CO elimination from gaseous Ni(C$_{2}$H$_{4}$)(CO)$_{3}$⁺ yielding Ni(C$_{2}$H$_{4}$)(CO)$_{2}$⁺ was studied in ωB97M-V//ωB97X-D3(BJ) (remark: not checked against measurements; far from the other functionals; the double hybrid and the other functionals disagree), where its 0 K dissociation energy equals 0.73 eV.

Within ωB97M-V//ωB97X-D3(BJ), the unimolecular decomposition of the isolated SnF$_{2}$(OH)$_{2}$ cation to SnF$_{2}$(OH) + OH⁺ (remark: not checked against measurements) is found to have a 0 K dissociation energy of 5.01 eV.

the gas-phase dissociation Hf(MeCp)2Me(OMe)⁺ → Hf(MeCp)2(OMe) + CH3⁺ was studied in ωB97M-V//ωB97X-D3(BJ) (remark: not checked against measurements), where its 0 K dissociation energy equals 5.08 eV.

the gas-phase dissociation PH2(iPr)⁺ → PH2 + iPr⁺ was studied in ωB97M-V//ωB97X-D3(BJ) (remark: not checked against measurements), where its 0 K dissociation energy equals 1.39 eV.